Formula, Case, Theory, Remark, Result
"ZrO2 with the monoclinic P21/c structure, Sr acceptors on 6.25% of the cation sublattice, O-site vacancies (3.12%) providing charge compensation", "zero external stress, random alloy modelled by one Zr30Sr2O62 SQS", r2SCAN+rVV10, -, mean Born effective charge of Sr 2.66 e; mean Born effective charge of Zr 5.24 e; mean Born effective charge of O -2.62 e
tetragonal (P42/nmc) HfO2 with Sr on 3.12% of the cation sites and compensating vacancies on 1.56% of the O sites, "clamped to the polar phase's (111) plane at +3% biaxial strain, in its own lowest orientation, one quasi-random Hf31SrO63 cell", r2SCAN+rVV10, "the tetragonal cell is distorted, and is tetragonal only on average", mean Born effective charge of Sr 2.61 e; mean Born effective charge of Hf 5.16 e; mean Born effective charge of O -2.58 e
"ZrO2 in the tetragonal P42/nmc structure with Sr replacing 3.12% of the cations, charge-balanced by vacancies on 1.56% of the O sites", "lattice-matched to the polar phase's (001) plane under 0% biaxial strain, own minimum-energy orientation, cation disorder from a single Zr31SrO63 SQS", r2SCAN+rVV10, -, mean Born effective charge of Sr 2.63 e; mean Born effective charge of Zr 5.40 e; mean Born effective charge of O -2.70 e
polar orthorhombic (Pca21) Hf0.5Zr0.5O2 with Sr on 3.12% of the cation sites and compensating vacancies on 1.56% of the O sites, "(111) epitaxial film, +1% biaxial strain, alloy modeled by one Zr16Hf15SrO63 SQS", r2SCAN+rVV10, -, mean Born effective charge of Sr 2.64 e; mean Born effective charge of Hf 5.23 e; mean Born effective charge of Zr 5.29 e; mean Born effective charge of O -2.63 e